W(110) (clean surface), tetrakis(dimethylamido)molybdenum adsorbed on a full inhibitor layer of acetylacetone (enol) (bound by Hacac → C5H7O2* + ½ H2; 2.7 per nm²), less one molecule per cell,, 1.48 nm² supercell, gas pressure 10 Pa by transition-state theory on rev-vdW-DF2//r2SCAN+rVV10 (remark: not checked against measurements; it binds more strongly between the inhibitors; its electronic state is in doubt; rates may be too high at low temperature; with estimated vibrations) → log10 of the equilibrium fractional coverage by the intact molecule, ignoring reactions (250 °C) -5.9
NH₂/NH-terminated amorphous Si₃N₄ (4.3 NH₂/nm², 4.3 NH/nm²), FC6H4NH2 adsorbed, 1.16 nm² supercell, gas pressure 10 Pa by transition-state theory on ωB97M-V//r2SCAN+rVV10 (remark: not checked against measurements; one patch of a glass that a learned potential made; the reference surface relaxed to a lower form; the slab has a lower form) → log10 of the equilibrium fractional coverage by the intact molecule, ignoring reactions (250 °C) -5.5
amorphous Al₂O₃ surface with an OH density of 7.2 nm⁻², bis(ethylbenzene)molybdenum adsorbed on a full inhibitor layer of butylphosphonic acid (bound by BuPO3H2 + OH* → PC4H10O3* + H2O; 5.4 per nm²), 1.11 nm² supercell, gas pressure 10 Pa by transition-state theory on r2SCAN+rVV10 (remark: not checked against measurements; crowded by its periodic images; one patch of a glass that a learned potential made; the reference layer relaxed to a lower form; the slab has a lower form; with estimated vibrations) → log10 of the equilibrium fractional coverage by the intact molecule, ignoring reactions (250 °C) -7.9
methylated a-SiO₂ (SiOCH model) with 2.8 Si-CH₃ and 1.4 OH per nm², RuO4 adsorbed on a full inhibitor layer of octylphosphonic acid (bound by OctPO3H2 + OH* → PC8H18O3* + H2O; 0.7 per nm²), 1.45 nm² supercell, gas pressure 10 Pa by transition-state theory on ωB97M-V//r2SCAN+rVV10 (remark: not checked against measurements; one patch of a glass that a learned potential made; the slab may have a lower form; with estimated vibrations) → log10 of the equilibrium fractional coverage by the intact molecule, ignoring reactions (250 °C) -7.5
bare Cu(111), tetrakis(dimethylamido)titanium adsorbed, 0.88 nm² cell, gas at 10 Pa by transition-state theory on r2SCAN+rVV10 (remark: crowded by its periodic images) → log10 of the equilibrium fractional coverage by the intact molecule, ignoring reactions (250 °C) -3.5
hydroxylated monoclinic ZrO2(-111), with 4.5 bridging OH per nm², pyridine adsorbed, 1.33 nm² cell, gas at 10 Pa by transition-state theory on rev-vdW-DF2//r2SCAN+rVV10 (remark: not checked against measurements; includes a rearrangement of the surface) → log10 of the equilibrium fractional coverage by the intact molecule, ignoring reactions (250 °C) -3.0
bare Ru(0001), (ethylcyclopentadienyl)(pyrrolyl)ruthenium adsorbed on a full inhibitor layer of (dimethylamino)trimethylsilane (bound by SiMe3(NMe2) → SiC5H14N* + ½ H2; 1.9 per nm²), 1.57 nm² cell, gas at 10 Pa by transition-state theory on r2SCAN+rVV10 (remark: not checked against measurements; with estimated vibrations) → log10 of the equilibrium fractional coverage by the intact molecule, ignoring reactions (250 °C) -8.0
bare TiN(100), MoOCl4 adsorbed on a full inhibitor layer of acetic acid (bound by AcOH → C2H3O2* + ½ H2; 5.6 per nm²), less one molecule per cell,, 1.78 nm² cell, gas at 10 Pa by transition-state theory on optB88-vdW//r2SCAN+rVV10 (remark: not checked against measurements; with estimated vibrations) → log10 of the equilibrium fractional coverage by the intact molecule, ignoring reactions (400 °C) 0.0
amorphous MoO₃ with 4.1 × 10¹⁴ OH/cm² (model of Mo native oxide), (cyclopentadienyl)trimethoxohafnium adsorbed, 1.46 nm² supercell, gas pressure 10 Pa by transition-state theory on r2SCAN+rVV10 (remark: not checked against measurements; includes a rearrangement of the surface; one patch of a glass that a learned potential made) → log10 of the equilibrium fractional coverage by the intact molecule, ignoring reactions (250 °C) -0.2
Si(100)-(2×1), with one H on each dimer atom, HfCl4 adsorbed on a full inhibitor layer of butylphosphonic acid (bound by BuPO3H2 + H* → PC4H10O3* + H2; 5.1 per nm²), less one molecule per cell,, 1.18 nm² cell, gas at 10 Pa by transition-state theory on HSE06-D3(BJ)//r2SCAN+rVV10 (remark: not checked against measurements; with estimated vibrations) → log10 of the equilibrium fractional coverage by the intact molecule, ignoring reactions (250 °C) -3.3
amorphous WO₃ with 4.1 OH/nm² (model of the native oxide on W), tetrakis(dimethylamido)hafnium adsorbed on a full inhibitor layer of (dimethylamino)trimethylsilane (bound by SiMe3(NMe2) + H* → SiC3H9* + C2H7N; 2.7 per nm²), less one molecule per cell,, 1.46 nm² supercell, gas pressure 10 Pa by transition-state theory on r2SCAN+rVV10 (remark: not checked against measurements; one patch of a glass that a learned potential made; with estimated vibrations) → log10 of the equilibrium fractional coverage by the intact molecule, ignoring reactions (250 °C) -8.7
amorphous HfO₂ surface with an OH density of 6.7 nm⁻², HfI4 adsorbed on a full inhibitor layer of ethanol (bound by EtOH + OH* → C2H5O* + H2O; 5.9 per nm²), 1.19 nm² supercell, gas pressure 10 Pa by transition-state theory on rev-vdW-DF2//r2SCAN+rVV10 (remark: not checked against measurements; one patch of a glass that a learned potential made; with estimated vibrations) → log10 of the equilibrium fractional coverage by the intact molecule, ignoring reactions (250 °C) -9.1
Si0.5Ge0.5(100)-(2×1), with one H on each dimer atom, Si2H6 adsorbed, 1.22 nm² cell, gas at 10 Pa by transition-state theory on optB88-vdW//r2SCAN+rVV10 (remark: not checked against measurements; one random arrangement of the alloy) → log10 of the equilibrium fractional coverage by the intact molecule, ignoring reactions (250 °C) -7.7
amorphous TiO2 with 4.1 OH per nm², RuO4 adsorbed, 1.46 nm² cell, gas at 10 Pa by transition-state theory on optB88-vdW//r2SCAN+rVV10 (remark: not checked against measurements; one patch of a glass that a learned potential made) → log10 of the equilibrium fractional coverage by the intact molecule, ignoring reactions (250 °C) -7.2
Mo(110) (clean surface), (dimethylamino)trimethylsilane adsorbed, 1.12 nm² supercell, gas pressure 10 Pa by transition-state theory on optB88-vdW//r2SCAN+rVV10 (remark: not checked against measurements) → log10 of the equilibrium fractional coverage by the intact molecule, ignoring reactions (250 °C) -3.6